{"compound": "single C atom adsorbed on Mo(110)", "method": "RPBE", "remark": "not checked against measurements", "energy change on adsorbing an isolated atom on the surface (negative if bound) [eV]": -7.511}
{"compound": "the gas-phase dissociative electron attachment e⁻ + AsH2(tBu) → AsH2⁻ + tBu", "method": "r²SCAN-D4//ωB97X-D3(BJ)", "remark": "not checked against measurements", "reaction threshold energy from thermochemistry at 0 K [eV]": 0.96}
{"compound": "decomposition of adsorbed CH3NH2 to adsorbed CH3 and adsorbed NH2 on N/Ti-terminated TiN(100)", "method": "harmonic transition-state theory on r²SCAN+rVV10//rev-vdW-DF2", "remark": "the same calculation in rev-vdW-DF2 missed its lab check on barriers", "log10 of the forward rate constant in s⁻¹ at 200 °C": -5.9, "log10 of the forward rate constant in s⁻¹ at 300 °C": -2.5, "log10 of the forward rate constant in s⁻¹ at 400 °C": -0.1, "log₁₀(k_−1/s⁻¹), reverse step, per site with θ = 1 for each reacting adsorbate, T = 300 °C": -5.6, "base-10 logarithm of the reactive sticking coefficient at 300 °C": -10.0}
{"compound": "gas-phase reaction e + TiCl2Br2 → TiCl2Br + Br⁺ + 2e", "method": "ωB97M-V//ωB97X-D3(BJ)", "remark": "not checked against measurements; unsure, as CCSD(T) disagrees", "reaction threshold energy from thermochemistry at 0 K [eV]": 14.55}